DFT results

* Cu in Fm3̄m, Al-Co complex formed by replacing two Cu atoms with one Al and one Co, separated by 3.57 Å, their lattice sites by 3.57 Å, 4 host atoms adjacent to both, 108-site supercell: r2SCAN closest Co-Cu contact 2.53 angstrom, off-center displacement of Co 0.00 angstrom